At the r2SCAN on HSE06 geometries level, palladium substituting for gallium in gallium(III) arsenide (charge 0, spin 3/2, about Td symmetry, nucleus: Pd with 4 As at 2.45 to 2.46 Å, part of the defect and with the most spin) (remark: transition-metal guests' couplings missed their lab check; the ground state is unsure; the orbital term is left out, and may be large) shows an axial term (A∥ − a)/2 of the hyperfine interaction with the palladium-105 nucleus of 0.00 MHz.